Sn<sub>2</sub>CGe (P-4m2, #115), under an applied pressure of 6 GPa
functional: rev-vdW-DF2
remark: doubtful
cell volume per atom: 20.9 Å^3/atom

Pt<sub>3</sub>Cu<sub>2</sub>Hg<sub>3</sub> (P4mm, #99), (001)-plane biaxial strain: -1%
functional: PET-MAD-S 1.6 (machine-learned potential)
cell volume per atom: 16.7 Å^3/atom

TiNbCl<sub>6</sub> (Fm-3m, #225)
functional: PET-OMAD-S (machine-learned potential)
cell volume per atom: 27.1 Å^3/atom

CdHg3Te4 (Cm)
functional: PBEsol
cell volume per atom: 34.7 Å^3/atom